Simulation summary

Crystal	Space group	Method	Atomic volume [Å3/atom]
Th$_{2}$Sc$_{3}$CsS$_{6}$	#164	r2SCAN	22.5